First-principles data

Within r2SCAN+rVV10, Ca-Hf co-doped h-BN-like AlN (8.33% Ca, 8.33% Hf of cation sites), constrained to be planar (on a wurtzite-phase (0001) template at -3% epitaxial strain, single quasirandom Al40Ca4Hf4N48 supercell) (remark: not checked against measurements) is found to have a lattice constant a of 3.107 Å and a lattice constant c of 4.943 Å.